{"formula": "CoRhRuTi", "sg": "Pmmm", "xc": "PBE", "N(E) within ~0.4 eV of EF [states/eV per atom]": 1.141}
{"formula": "Mo3Nb", "sg": "P4/mmm", "xc": "PBE+SOC", "remark": "doubtful: it includes the strain energy of another functional's geometry", "enthalpy of formation [eV/atom]": -0.07}
{"formula": "AlO3Y", "sg": "R-3c", "xc": "HSE06@PBE", "computed band gap [eV]": 7.05}
{"formula": "AsPt3", "sg": "I4/mmm", "xc": "PBE", "volume per atom [Å³ per atom]": 16.3}
{"formula": "tantalum disulfide (TaS2)", "case": "sheet", "xc": "PBE+D3(BJ)", "electron work function [eV]": 5.92}
{"formula": "δ-hafnium nitride", "xc": "LDA", "N(E) within ~0.4 eV of EF [states/eV per atom]": 0.290}
{"formula": "CoGeNiSi", "sg": "Pmm2", "xc": "PBEsol", "enthalpy of formation [eV/atom]": -0.36}
{"formula": "Mo2Co3Pt3", "sg": "P-4m2", "xc": "r2SCAN", "remark": "doubtful: it includes the strain energy of another functional's geometry", "enthalpy of formation [eV/atom]": -0.03}
{"formula": "tin disulfide (SnS2)", "case": "sheet, parallel bilayer, S-on-S stacking", "xc": "HSEsol", "computed lowest direct band-gap energy E_dir [eV]": 2.540}
{"formula": "ordered HgTe0.5Se0.5", "sg": "P3m1", "xc": "PET-OMAD-S (machine-learned potential)", "volume per atom [Å³ per atom]": 31.7}
{"formula": "chalcopyrite silver aluminum selenide", "xc": "PET-MAD-S 1.6 (machine-learned potential)", "enthalpy of formation [eV/atom]": -0.74}
{"formula": "tetragonal BaNi2As2", "sg": "I4/mmm", "xc": "PBE", "enthalpy of formation [eV/atom]": -0.66}
{"formula": "ZrSeTe", "case": "sheet, two layers, turned 180°, Te over a hollow", "xc": "HSEsol", "remark": "doubtful", "EA [eV]": 5.20}
{"formula": "L21 AlFe2V", "xc": "PBE", "N(E) within ~0.4 eV of EF [states/eV per atom]": 0.296}
{"formula": "BrGeI", "case": "sheet, 2L, θ = 180°, I atop Ge", "xc": "HSE06", "computed band gap [eV]": 2.70}
{"formula": "Hg4TeSSe2", "sg": "P3m1", "case": "2 + 2 superlattice", "xc": "PET-OMAD-S (machine-learned potential)", "volume per atom [Å³ per atom]": 29.3}
{"formula": "AlVO4", "sg": "P63mc", "xc": "PBE", "enthalpy of formation [eV/atom]": -2.68}
{"formula": "O4TiV", "sg": "P-42_1m", "case": "2/2 SL", "xc": "PBEsol", "net spin moment [Bohr magnetons per atom]": 0.17}
{"formula": "PtSSe", "case": "sheet, bilayer, parallel stacking, S over Pt", "xc": "r2SCAN", "remark": "doubtful", "EA [eV]": 4.24}
{"formula": "ordered AlTe0.5Se0.5", "case": "sheet, bilayer, parallel stacking, Se over Al", "xc": "HSE06@PBE", "remark": "doubtful", "ionization potential [eV]": 5.47}
{"formula": "CoGe2NiSi2", "sg": "R-3m", "case": "2/2 SL", "xc": "LDA", "computed band gap [eV]": 0.00}
{"formula": "ordered In0.5Ga0.5Se", "case": "sheet", "xc": "PBE+D3", "enthalpy of formation [eV/atom]": -0.49}
{"formula": "ILuPTl", "case": "sheet, bilayer, parallel stacking, Tl over I", "xc": "rev-vdW-DF2", "a-axis lattice constant [Å]": 4.048, "average distance from each atom to its closest neighbor [Å]": 2.861, "separation of the outermost nuclei along the surface normal [Å]": 14.48, "center-to-center interlayer distance [Å]": 9.274}
{"formula": "STeW", "case": "sheet", "xc": "PBE+D3(BJ)", "remark": "doubtful", "EA [eV]": 3.01}